Q: What does RPBE give for the (110) surface of Heusler Ni2ZrGa (Fm-3m) (slab: large)?
A: The RPBE adsorption energy of NH3 is -0.90 eV.

Q: What does RPBE give for a (013)-oriented surface of TiPt2 (Immm)?
A: The RPBE adsorption energy of NH3 is -0.73 eV.